Simulation summary

| Compound | Symmetry | Case | Method | Remark | Result |
|---|---|---|---|---|---|
| ZnIn₂ | Fm3̄m | - | WC+SOC | doubtful | DOS near E_F (about ±0.4 eV) 0.325 states/eV per atom |
| Cr₂Ru₄BeSn | P4/mmm | - | DFT-r2SCAN | - | DOS near E_F (about ±0.4 eV) 0.671 states/eV per atom; spin polarization near the Fermi level 51.86 %; maximum local spin moment 2.634 μB; orbital magnetic moment of the most magnetic element -0.008 μB; enthalpy of mixing ΔH_mix from the Fm3̄m end members CrRu₂Sn and CrRu₂Be 74.86 meV per atom |
| Zr₆RuBi₂ | P31m | neutral ruthenium antisite on the bismuth site (Ru_Bi), 27-atom supercell | r²SCAN+SOC | - | DOS near E_F (about ±0.4 eV) 0.918 states/eV per atom |
| CsCl-type nickel monoaluminide | - | iridium on the nickel site (Ir_Ni), substitution level 1/16 | optB88-vdW | - | DOS near E_F (about ±0.4 eV) 0.421 states/eV per atom |
| Zr₄SiC₂ | P2₁/m | neutral zirconium vacancy (V_Zr) (16-fold site), 28-atom supercell | DFT-r2SCAN | - | DOS near E_F (about ±0.4 eV) 0.475 states/eV per atom |
| InAl2 | P-3m1 | - | AM05 | - | DOS near E_F (about ±0.4 eV) 0.417 states/eV per atom |
| Cu₂ZnAl₂ | P2/c | gallium on the zinc site (Ga_Zn), substitution level 1/6 | DFT-r2SCAN | - | DOS near E_F (about ±0.4 eV) 0.211 states/eV per atom |
| V4Ru8Ga3Si | Pmmm | - | HLE17 | - | DOS near E_F (about ±0.4 eV) 0.739 states/eV per atom |
| Ti₃MnRh₄ | P4/mmm | neutral titanium vacancy (V_Ti) (next to 8 Rh and 6 Ti), 32-atom supercell | DFT-r2SCAN | not the ground state | DOS near E_F (about ±0.4 eV) 0.571 states/eV per atom; spin polarization near the Fermi level -5.72 %; total spin magnetic moment of the cell 18.03 μB; maximum local spin moment 3.990 μB |
| In4Sn | C2/m | - | DFT-r2SCAN | - | DOS near E_F (about ±0.4 eV) 0.440 states/eV per atom |
| Ru₃Co₃Cu₂ | Pmm2 | - | DFT-r2SCAN | - | DOS near E_F (about ±0.4 eV) 0.858 states/eV per atom; spin polarization near the Fermi level -6.72 %; maximum local spin moment 2.064 μB |
| Mo3Cu4Al4 | Cm | - | AM05 | - | DOS near E_F (about ±0.4 eV) 0.525 states/eV per atom |
| SrRh₂O₆ | P3̄1m | nickel on the rhodium site (Ni_Rh), substitution level 1/6 | DFT-r2SCAN | doubtful | DOS near E_F (about ±0.4 eV) 0.379 states/eV per atom; spin polarization near the Fermi level 0.91 %; total spin magnetic moment of the cell 0.998 μB; maximum local spin moment 0.828 μB |
| Sc₃RhAu₂ | P4/mmm | neutral scandium vacancy (V_Sc) (next to 4 Au, 4 Rh and 6 Sc), 24-atom supercell | DFT-r2SCAN | - | DOS near E_F (about ±0.4 eV) 0.676 states/eV per atom |
| Ta₂WV₃C₆ | P1̄ | chromium on the vanadium site (Cr_V) (site 2 of 2), substitution level 1/6 | DFT (LDA) | - | DOS near E_F (about ±0.4 eV) 0.488 states/eV per atom; spin polarization near the Fermi level 1.65 %; total spin magnetic moment of the cell 0.479 μB; maximum local spin moment 0.574 μB |
| YGa3As2N2 | Pmm2 | - | DFT-r2SCAN | - | DOS near E_F (about ±0.4 eV) 0.106 states/eV per atom; enthalpy of mixing ΔH_mix from the Pmm2 end members YGa₃N₄ and YGa₃As₄ 116.6 meV per atom |
| AuIn₂ | Fm3̄m | nickel on the indium site (Ni_In), substitution level 1/16 | DFT-r2SCAN | - | DOS near E_F (about ±0.4 eV) 0.416 states/eV per atom |
| Hf₂Zr₂V₃Fe₃W₂ | R3m | - | DFT-r2SCAN | - | DOS near E_F (about ±0.4 eV) 0.978 states/eV per atom; spin polarization near the Fermi level 15.18 %; maximum local spin moment 2.411 μB; enthalpy of mixing ΔH_mix from the R3̄m end members Zr₄V₃Fe₃W₂ and Hf₄V₃Fe₃W₂ 0.823 meV per atom |
| Ti₂MnPt₂CuAl₂ | P4̄m2 | germanium on the aluminum site (Ge_Al), substitution level 1/8 | DFT-HSE06 | - | DOS near E_F (about ±0.4 eV) 0.171 states/eV per atom |
| Nb3Ir4Zn | P4/mmm | Ru substituting for Ir (next to 4 Ir and 8 Nb), 1 in 16 | DFT-r2SCAN | - | DOS near E_F (about ±0.4 eV) 0.763 states/eV per atom |
| B2 PdAl | Pm3̄m | germanium on the aluminum site (Ge_Al), substitution level 1/16 | optB88-vdW | - | DOS near E_F (about ±0.4 eV) 0.341 states/eV per atom |
| Ti₃SnC | Cmcm | neutral titanium vacancy (V_Ti) (15-fold site), 30-atom supercell | DFT (LDA) | - | DOS near E_F (about ±0.4 eV) 0.753 states/eV per atom |
| Sc₅BiSe₄ | Immm | neutral selenium vacancy (V_Se) (site 2 of 2), 30-atom supercell | DFT-HSE06 | - | DOS near E_F (about ±0.4 eV) 0.468 states/eV per atom |
| MgCu₄P₂ | C2/m | - | DFT-PBEsol | - | DOS near E_F (about ±0.4 eV) 0.153 states/eV per atom |
| ferric oxide | R3̄c | germanium on the iron site (Ge_Fe), substitution level 1/16 | DFT-r2SCAN | doubtful: the cells may be in different spin or electronic states, so their differences needn't come from the stated change | DOS near E_F (about ±0.4 eV) 0.304 states/eV per atom |
| Ru₂PtCuAl₂ | P4/mmm | - | DFT-PBEsol | - | DOS near E_F (about ±0.4 eV) 0.819 states/eV per atom |
| MoIr₂Al₈ | Immm | - | DFT-PBEsol | - | DOS near E_F (about ±0.4 eV) 0.255 states/eV per atom |
| β-MoGe2 | I4/mmm | Au substituting for Mo, 1 in 16 | DFT-HSE06 | - | DOS near E_F (about ±0.4 eV) 0.154 states/eV per atom |
| La6ZrO12 | R-3 | neutral Zr-on-La antisite, 38-atom cell | DFT-r2SCAN | - | DOS near E_F (about ±0.4 eV) 0.952 states/eV per atom |
| Hf3Ru2Ni | P4/mmm | - | DFT-PBEsol | - | DOS near E_F (about ±0.4 eV) 0.628 states/eV per atom; G_VRH 78.72 GPa; Hill-averaged Young's modulus 207.9 GPa; elastic tensor component C11 333.9 GPa; elastic tensor component C12 124.6 GPa; elastic tensor component C13 138.0 GPa |
| CaNi₃Al₂ | P6/mmm | barium on the calcium site (Ba_Ca), substitution level 1/6 | DFT-r2SCAN | - | DOS near E_F (about ±0.4 eV) 0.426 states/eV per atom |
| Ti₃VTe₆ | R3̄ | - | DFT-r2SCAN | - | DOS near E_F (about ±0.4 eV) 0.592 states/eV per atom; spin polarization near the Fermi level 60.86 %; maximum local spin moment 2.503 μB |